NbAs in I41md, free-standing 0.52 nm thick (100) film, 3 atomic layers / RPBE on rescaled r2SCAN geometries / largest local magnetic moment on any atom 0.52 μ_B / minimum atomic magnetic moment m_min (negative when opposite to the largest moment) -0.08 μ_B / signed sum of atomic magnetic moments in the 12-atom cell 1.03 μ_B
OH-terminated α-cristobalite SiO2(101) with 4.9 single Si-OH groups per nm², band of the bend of OH bonded to Hf and Si (one mode per cell) at the reacting site before the step O-HfCl3* + H2O → O-HfCl2(OH)* + HCl (earlier: HfCl4 binds at O-H and loses Cl as HCl), 1.6 nm² cell / r2SCAN+rVV10 (remark: not checked against measurements) / surface-normal component of the infrared intensity per cell 130 km/mol
monoclinic HfO2 in P21/c, vacancy of Hf, net spin 1 μB at charge -1 and 0 μB at charge -2, in a metastable form at charge -2 / HISS (remark: one charge is never the lowest (negative U); such values missed their lab check) / energy released on relaxing charge state -1 from the equilibrium geometry of charge state -2 to its own 1.91 eV / energy released on relaxing charge state -2 from the equilibrium geometry of charge state -1 to its own 2.09 eV
the reaction MoH2* → MoH* + H* on Si-terminated Mo5Si3(110) / r2SCAN+rVV10//rev-vdW-DF2 (remark: the same calculation in rev-vdW-DF2 missed its lab check) / barrier height from the adsorbed reactant to the transition state 0.03 eV
Ta_4 supported on CH3-passivated Si(111), every top-layer Si atom capped by a single CH3, lowest flat-lying form / r2SCAN+rVV10 (remark: may include a change of the surface itself) / minimum Ta–Ta distance within the cluster 2.40 angstrom / closest contact with a surface H atom 2.20 angstrom / Bader charge transfer from the cluster to the support (positive when the cluster loses electrons) 0.35 e / Σm_Hirshfeld over the cluster atoms (spin only) 0.0 μ_B / E_adh (vs. isolated cluster at its as-adsorbed geometry, positive if bound) 1.13 eV
Al(CH3)2ClF* + TiF3* -> Ti(CH3)F3* + Al(CH3)ClF* on Al-terminated Al3Ti (110) / r2SCAN+rVV10//rev-vdW-DF2 (remark: the same calculation in rev-vdW-DF2 missed its lab check; may include the slab's own magnetism; a lower minimum lies just before the saddle) / activation barrier with respect to the separately adsorbed reactants 1.25 eV
hydrogen-terminated Ge(001) 2×1 surface, band of the bend of H bonded to two Ge (mixed with the bend of GeH bonded to two Ge; the lower in wavenumber of 2 such; one mode per cell) at the reacting site after the step H* + H* → H2(g) (with both atoms from the first of two neighbouring top atoms that aren't dimerised (GeH-H and GeH-H); each site atom also has an outer H), 2.6 nm² cell / DFT (PBEsol) (remark: not checked against measurements; the product may have lower forms; rough, from few k-points) / IIR per cell (in-plane, x + y) 97 km/mol
4H-SiC in P63mc, Cd on Si's site, 4H polytype, hexagonal (h) Si site, charge -2, no free-carrier scattering, 1e20 defects/cm³, averaged over directions / r2SCAN + T-matrix and Boltzmann transport (remark: this method missed its lab check on dopants that give free carriers; the defect's scattering is probably a little low) / relative reduction in κph (300 K) 62 % / increase in thermal resistivity at 300 K 3.8 m K/kW
decomposition of adsorbed CH3C(C)NC to adsorbed CH3CC and adsorbed CN on Al/Co-terminated CoAl(110) / harmonic transition-state theory on r2SCAN+rVV10//rev-vdW-DF2 (remark: the same calculation in rev-vdW-DF2 missed its lab check on barriers; the slab's lower magnetic state isn't used) / common logarithm of the rate constant of the back reaction in s⁻¹ per site, at 300 °C and unit coverages 2.6
first transition state in the aqueous cleavage of the Si-O bond of Si(OH)2(O⁻)-OSiH3 (a cluster model of SiO2 in an alkali) by F⁻, 3 further explicit waters, etchant at 1 mol/L, associative path; at this point: Si-F forms / ωB97M-V/SMD//B3LYP-D4 (remark: continuum solvation is poor at so high a charge) / Si-O Wiberg bond order (bond to the leaving group) 0.56 / intrinsic atomic orbital partial charge on the central silicon atom 1.84 e / intrinsic atomic orbital (IAO) charge of the departing oxygen -1.04 e / Wiberg bond index of the forming Si–F bond 0.28
CdTe in F-43m, cubic, substitutional Al on the Cd site at the (111) intrinsic stacking fault, charge +1 / PBEsol on r2SCAN geometries (remark: not checked against measurements) / dopant segregation energy at the site closest to the fault plane, taken from the side of the polar fault with the lower dopant energy, negative values meaning segregation is favored 0.008 eV / dopant segregation energy at the most favorable site near the fault, taken from the side of the polar fault with the lower dopant energy, negative values meaning segregation is favored -0.001 eV
α-Al2O3 in R-3c, rhombohedral, Rh_Al defect, net spin 1 μB at charge +1 and 0 μB at charge 0 / HSE06 hybrid DFT (remark: such energies were too low in their lab check) / Eem for electron capture at q = +1 (vertical, if radiative) 5.56 eV / Franck-Condon photoionization energy for electron release from charge 0 7.44 eV / vertical emission energy for radiative hole capture at charge state 0 0.67 eV / E_opt (vertical), hole photoionization to the valence band from charge +1 2.56 eV